1. SiH4* → SiH3* + H* on Ru(0001) precovered with 11.8 F/nm², supercell area of 1.02 nm²: harmonic transition-state theory on RPBE//rev-vdW-DF2 (remark: an adsorbed state may be short-lived; the barrier may be too high, as the path starts above the reactants' lowest state; the layer rearranges into a higher form than its reference, and a lower one may exist; a lower path, on which other bonds change too, may exist; the barrier may be too low, as DFT didn't follow the whole path) log10 of the backward rate constant in site⁻¹ s⁻¹ at 300 °C and unit coverages 1.5
2. Al(N(CH3)2)(Cp)(ads) → Al(N(CH3)2)(ads) + Cp(ads) on NiAl(100) (Al termination): harmonic transition-state theory on r2SCAN+rVV10//rev-vdW-DF2 (remark: the same calculation in rev-vdW-DF2 missed its lab check on barriers; the saddle is mainly another motion than the bond's breaking) log10 of the backward rate constant in site⁻¹ s⁻¹ at 300 °C and unit coverages -0.6
3. O2_ads → 2 O_ads on Ir(111) (preadsorbed acac, 3.1 nm⁻²), 1.61 nm² cell, acac: acetylacetonate: harmonic transition-state theory on rev-vdW-DF2 (remark: this method missed its lab check on clean surfaces' barriers; the layer rearranges into a lower form than its reference; the layer has a lower arrangement that the search missed; counts from the reactant's rearranged layer; the search may have missed a lower arrangement of the layer) log10 of the backward rate constant in site⁻¹ s⁻¹ at 300 °C and unit coverages -6.6
4. the reaction SiH2I2* → SiH2I* + I* on Si-terminated Mo3Si(110) precovered with 5.9 I per nm², 1.35 nm² cell: harmonic transition-state theory on RPBE//rev-vdW-DF2 (remark: only an estimate, as no saddle converged) log10 of the backward rate constant in site⁻¹ s⁻¹ at 300 °C and unit coverages 10.8
5. reaction N2* → 2 N* on Si-terminated NbSi2(10-12) precovered with 5.9 N per nm², supercell area of 1.53 nm²: harmonic transition-state theory on RPBE//rev-vdW-DF2 (remark: the surface itself rearranges; the layer rearranges into a lower form than its reference; counts from the reactant's rearranged layer) log10 of the backward rate constant in site⁻¹ s⁻¹ at 300 °C and unit coverages -2.1
6. reaction of adsorbed NH3 with adsorbed F to give adsorbed NH2 and adsorbed HF on Rh(111) pre-covered with 11.9 F atoms per nm², supercell area of 1.01 nm²: harmonic transition-state theory on rev-vdW-DF2 (remark: this method missed its lab check on clean surfaces' barriers; an adsorbed state may be short-lived; the layer rearranges into a higher form than its reference, and a lower one may exist; the barrier may be too high, as the path starts above the reactants' lowest state; the saddle has no imaginary mode on a rigid slab) log10 of the backward rate constant in site⁻¹ s⁻¹ at 300 °C and unit coverages -0.1
7. reaction AlH(CH3)2* → AlH(CH3)* + CH3* on Al/Sc-terminated Al3Sc(111) precovered with 2.5 (MeCp) per nm², supercell area of 2.03 nm²: harmonic transition-state theory on optB88-vdW//rev-vdW-DF2 (remark: the same calculation in rev-vdW-DF2 missed its lab check on clean surfaces' barriers; the surface itself rearranges; may include a further rebuilding of the surface) log10 of the backward rate constant in site⁻¹ s⁻¹ at 300 °C and unit coverages 6.9, log10 of the unblocked reaction probability per gas-surface encounter at 300 °C (no blocking by the layer) -0.3
8. elementary step MoCl5* → MoCl4* + Cl* on Cl-covered Mo(321) with 7.2 preadsorbed Cl atoms per nm², supercell area of 1.11 nm²: harmonic transition-state theory on RPBE//rev-vdW-DF2 (remark: the layer rearranges into a higher form than its reference, and a lower one may exist; an adsorbed state may be short-lived; it may split as it lands; the barrier may be too high, as the path starts above the reactants' lowest state; no saddle was found on the path) log10 of the backward rate constant in site⁻¹ s⁻¹ at 300 °C and unit coverages -5.3